Formula  Symmetry  System  Functional  Remark  Result
N2H4(ads) on HfN(100) with Hf/N termination  -  -  rev-vdW-DF2  this method missed its lab check; the program warned about an electronic state  Ead (negative = bound) -1.44 eV; E_f (vs. NH3(g), H2(g)) 0.45 eV
InGaZnO4  P2/m  Sn on Ga's site next to interstitial F, Ga and Zn ordered in rows, charge 0, atom: F with 1 Sn at 2.03 Å, 2 Zn at 2.04 Å and 6 O at 2.38 to 2.45 Å, part of the defect  PBEsol ΔSCF on r²SCAN geometries  such values missed their lab check, which had only other elements  F 1s core-level binding energy shift relative to substitutional F on the O site in charge state +1 -1.24 eV